Computed values

When In at the bcc Mo Σ9 (114)[1-10] symmetric tilt GB (1 solute atom per 0.84 nm²) is calculated with DFT (r2SCAN) (remark: not checked against measurements), the surface binding energy of the solute relative to a substitutional site in bulk Mo, negative for binding, for the site inherited from the cleaved boundary is -2.51 eV.